[HSE06 hybrid DFT] monoclinic ZrO2 [P21/c], Sc on Zr's site, charge 0, spin 1/2, about C1 symmetry, nucleus: Sc with 7 O at 2.06 to 2.35 Å, part of the defect, 2.2 Å from the atom with the most spin (remark: transition-metal guests' couplings missed their lab check; a lower, rearranged state exists): ⁴⁵Sc isotropic hfc constant = -12.2 MHz, b(⁴⁵Sc) (where A∥ = a + 2b) = -0.28 MHz
[r2SCAN on HSE06 geometries] 4H-SiC, scandium on the silicon site paired with oxygen on the carbon site (ScSi–OC), 4H polytype, charge 0, spin 1/2, on the hexagonal site of C and the quasi-cubic site of Si, about C1 symmetry, nucleus: Sc with 1 O at 2.05 Å and 3 C at 2.11 to 2.15 Å, part of the defect, 3.05 Å from the atom with the most spin (remark: transition-metal guests' couplings missed their lab check): ⁴⁵Sc isotropic hfc constant = 35.3 MHz, b(⁴⁵Sc) (where A∥ = a + 2b) = 13.5 MHz
[HSE06 hybrid DFT] HfO2 [Pca21], C on O's site next to Sc on Hf's site, charge 0, spin 1/2, on the O site with 3 Hf at a mean 2.10 Å, about C1 symmetry, nucleus: Sc with 6 O at 2.05 to 2.31 Å and 1 C at 2.21 Å, part of the defect, 2.21 Å from the atom with the most spin (remark: transition-metal guests' couplings missed their lab check; this charge is never the stable one; the electron may be partly the host's own): ⁴⁵Sc isotropic hfc constant = 0.65 MHz, b(⁴⁵Sc) (where A∥ = a + 2b) = 4.58 MHz
[PBEsol on HSE06 geometries] AlN, scandium on the aluminum site paired with calcium on the aluminum site (ScAl–CaAl), charge 0, spin 1/2, about C1 symmetry, nucleus: Sc with 5 N at 2.01 to 2.88 Å, part of the defect, 4.0 Å from the atom with the most spin (remark: transition-metal guests' couplings missed their lab check): ⁴⁵Sc isotropic hfc constant = -0.46 MHz, b(⁴⁵Sc) (where A∥ = a + 2b) = 0.04 MHz
[DD-PBE0 on HSE06 geometries] zircon-type HfSiO4, scandium on the hafnium site (ScHf), charge 0, spin 1/2, about C1 symmetry, nucleus: Sc with 8 O at 2.08 to 2.71 Å, part of the defect, 2.71 Å from the atom with the most spin (remark: transition-metal guests' couplings missed their lab check; a lower, rearranged state exists): ⁴⁵Sc isotropic hfc constant = -9.17 MHz, b(⁴⁵Sc) (where A∥ = a + 2b) = 1.05 MHz
[r2SCAN on HSE06 geometries] Si2N2O [Cmc21], Sc on Si's site, charge 0, spin 1/2, about C1 symmetry, nucleus: Sc with 1 O at 1.87 Å and 4 N at 1.98 to 2.86 Å, part of the defect, 2.19 Å from the atom with the most spin (remark: transition-metal guests' couplings missed their lab check): ⁴⁵Sc isotropic hfc constant = -24.7 MHz, b(⁴⁵Sc) (where A∥ = a + 2b) = -0.73 MHz